- fcc palladium: PBE DOS near E<sub>F</sub> (about ±0.2 eV) 2.103 states/eV per atom, Fermi velocity averaged over the Fermi surface 2.926 10⁵ m/s
- F3 I1 Sn2 in Cmcm, uniaxial strain ε = +1% along [100]: r2SCAN+D3(BJ) reciprocal of the direction-averaged inverse hole effective mass 0.588 m₀
- Co2 Ir1 Rh1 in P2/m: WC DOS near E<sub>F</sub> (about ±0.2 eV) 1.481 states/eV per atom, spin polarization near the Fermi level -39.88 %, highest spin magnetic moment among all atomic sites 1.828 Bohr magnetons
- As1 Bi1 Cs2 O4 in C2, with the lattice vectors of Cs<sub>2</sub>BiSbO<sub>4</sub>: r²SCAN computed band-gap energy 2.58 eV
- B1 Mo2 N1 Zr4 in P-3m1: PET-MAD-S 1.6 (machine-learned potential) cell volume per atom 16.5 Å³ per atom
- Li6CdO4 in P42/nmc, on the lattice of Li6ZnO4: PBE mean NN distance 1.900 Å, mean bond length between the Cd site and its 4 nearest neighbours 2.155 Å
- monoclinic InSe in C2/m: revPBE+D3(BJ) softest optical mode frequency at q = 0 (negative if unstable) 40.21 cm^-1
- rutile germanium dioxide, uniaxial strain ε = +2% along [001]: PBE CBM effective mass 0.22 m₀